Computed values

an O vacancy with added S near the interface of amorphous HfO2 on amorphous InGaZnO4 (0.0 Å into the amorphous HfO2 from interface 1) was studied in HSE (remark: one site in one model; this method missed its lab check), where its isotropic part of the 33S hyperfine tensor at the atom with the largest spin, charge state +1 equals 16.5 MHz.